Calculated properties

molybdenite (MoS2) (space group P6_3/mmc), F_S–H_i pair, 2H polytype, at the measured lattice, charge 0 by DFT (r2SCAN) → QTAIM charge of a single S atom 3.6 Å away from the defect centre -0.63 e, mean QTAIM charge q(S) of 2 atoms 3.7 Å from the centre of the defect -0.62 e, QTAIM charge of a single Mo atom 4.1 Å away from the defect centre 1.24 e, mean QTAIM charge q(S) of 2 atoms 4.3 Å from the centre of the defect -0.64 e, mean QTAIM charge q(S) of 2 atoms 4.4 Å from the centre of the defect -0.61 e, QTAIM charge of a single Mo atom 4.9 Å away from the defect centre 1.25 e
a-In-Ga-O (In:Ga = 1:2) containing an Cl_i defect, charge -1, as a chloride ion, with Cl bonded to Ga at 2.38 Å, In at 2.55 Å, In at 2.75 Å by DFT (r2SCAN) (remark: a learned potential made the glass) → highest harmonic frequency from a partial Hessian of the defect atoms only 284 cm⁻¹, Bader partial charge on that chlorine -0.62 e
saddle point for C migration into the Pd(100) surface, 1.6 C atoms/nm², between its most stable site up to 2.15 Å deep and that 2.15 to 4.3 Å deep by rev-vdW-DF2 → maximum host-atom displacement Δr_max 0.37 Å, host-lattice strain energy 0.85 eV
InGaZnO4 in a low-density amorphous state at 5.24 g/cm³, In atom (bonded to 5 O at 2.04 to 2.26 Å), defect-free, quenched sample 5 by LAK on r2SCAN geometries (remark: such values missed their lab check, which had only other elements; a learned potential made the glass) → QCC C_Q for In-115 266 MHz
pre-addition complex of MoO2I2 with CH3OH en route to Mo(OHCH2O)(OH)I2 in the gas phase, singlet by PW6B95-D3(BJ)//ωB97X-D3(BJ) (remark: not checked against measurements) → enthalpy relative to the separated reactants at 298 K -29.6 kJ/mol
TaH3Cp2 adsorbed on Si-terminated TaSi2(10-12) by detailed balance with unit sticking on r2SCAN+rVV10//rev-vdW-DF2 (remark: the same calculation in rev-vdW-DF2 missed its lab check on binding energies) → log₁₀ of the desorption rate coefficient in s⁻¹ at 200 °C 1.8, log₁₀ of the desorption rate coefficient in s⁻¹ at 300 °C 4.6, log₁₀ of the desorption rate coefficient in s⁻¹ at 400 °C 6.4
Ru (space group P6_3/mmc), free-standing wire, 0.94 nm across and running along [2-1-10],, 14 atoms per repeat, 300 K, current along the wire by DFT (r2SCAN) (remark: not checked against measurements; magnetic here, unlike the bulk, perhaps spuriously; functionals differ widely on its moments; its moments gain little, and may vanish with more k-points) → ballistic Landauer conductance at μ − EF = -0.2 eV 13.7 G₀, ballistic Landauer conductance at μ − EF = -0.1 eV 14.2 G₀, ballistic Landauer conductance at μ − EF = +0.1 eV 14.8 G₀, ballistic Landauer conductance at μ − EF = +0.2 eV 14.9 G₀
NTa (space group Fm-3m), in shear on (001) along [110], other stresses relaxed by DFT (r2SCAN) (remark: in r2SCAN the structure is unstable, or nearly so, even before it's strained) → separation of the tantalum–nitrogen neighbours most extended by the load when sheared to 15.8% strain 2.230 Å, separation of the tantalum–nitrogen neighbours most extended by the load when sheared to 16.6% strain 2.234 Å, separation of the tantalum–nitrogen neighbours most extended by the load when sheared to 17.5% strain 2.237 Å, separation of the tantalum–nitrogen neighbours most extended by the load when sheared to 21% strain 2.253 Å, separation of the tantalum–nitrogen neighbours most extended by the load when sheared to 24.5% strain 2.272 Å, separation of the tantalum–nitrogen neighbours most extended by the load when sheared to 28% strain 2.295 Å
rutile TiO2 with 1 Al_Ti and 1 H_i per 8-f.u. cell, lowest arrangement found, (110) film at 0% biaxial strain, space group P1, the ideal rutile cell's axes a ≤ b by DFT (PBEsol) (remark: not checked against measurements; the cell is polar, so this may be a frozen ferroelectric's response; undoped rutile TiO2 comes out much too soft; includes local shifts around the defects) → ionic polarization P_ion (nominal charges) 11.9 μC cm⁻²
non-crystalline In–Ga–Zn oxide with [In]:[Ga]:[Zn] = 4:2:3, O atom (neighbours Ga at 1.81 Å (which has 4 O), Zn at 2.05 Å (4 O), In at 2.14 Å (6 O)), defect-free, quenched sample 4 by HSE06 ΔSCF on r2SCAN geometries (remark: not checked against measurements; a learned potential made the glass) → O 1s XPS binding energy shift vs. the mean over O atoms in the defect-free film -0.24 eV
an isolated pair of neutral Cl and I atoms, lowest electronic state found, head-on collision, by centre-of-mass energy by scalar-relativistic r2SCAN (remark: not checked against measurements) → turning-point distance for a collision energy of 1000 eV 0.592 Å, turning-point distance for a collision energy of 3000 eV 0.3979 Å
anti-aligned HfSe2-on-GaSe bilayer in the AbbA CbA registry, sites lettered from the bottom, anions in capitals, strained to a common lattice by rev-vdW-DF2 with spin-orbit coupling (remark: not checked against measurements) → absolute Γ-point VBM position (referenced to the vacuum above) -5.561 eV, layer-resolved VBM weight (layer 1, numbered bottom to top) 0.00 %, layer-resolved VBM weight (layer 2, numbered bottom to top) 100 %, CBM energy at the M point referenced to the top-surface vacuum level -5.178 eV, proportion of the conduction-band-edge state localised in layer 1 from the bottom 2 %, proportion of the conduction-band-edge state localised in layer 2 from the bottom 98 %
amorphous In-Ga-Zn oxide (In:Ga:Zn = 1:1:2), O atom (bonded to 1 In, 1 Ga and 1 Zn; 2.55 Å from the defect) at interstitial H (charge -1; as H on metal; nearest metals Ga at 1.6 Å, Ga at 2.4 Å, In at 2.4 Å, Zn at 2.5 Å and Zn at 3.2 Å) by HSE06 on r2SCAN geometries (remark: such values missed their lab check; a learned potential made the glass; usually not the lowest form at this charge; the sign means little, as η is near 1) → NQCC C_Q for ¹⁷O -5.22 MHz
Rh/Rh(111), single adatom at an A-type step with alternating Rh and Ti edge atoms by transition-state theory on r2SCAN+rVV10 with PBEsol's prefactor (remark: this method missed its lab check on barriers; the slab's magnetism may be an artefact; the added element's arrangement is assumed) → hopping rate per path for step descent at 25 °C 0.032 s⁻¹, hopping rate per path for step descent at 100 °C 19 s⁻¹, hopping rate per path for step descent at 250 °C 29000 s⁻¹, hopping rate per path for step descent at 400 °C 1.6e+06 s⁻¹
borosilicate glass with 4 B per 15 Si and one extra Ru atom, charge -1, Fermi level at mid-gap, mean over cells' lowest sites by DD-PBE0 on r2SCAN geometries (remark: not checked against measurements; the glass is a bond-switching model) → solution energy relative to a free Ru atom 2.27 eV
the gas-phase ion-pair formation e⁻ + GeH2F → GeHF⁺ + H⁻ + e⁻ by ωB97M-V//ωB97X-D3(BJ) (remark: not checked against measurements) → minimum energy thermochemically required for the reaction at 0 K 10.74 eV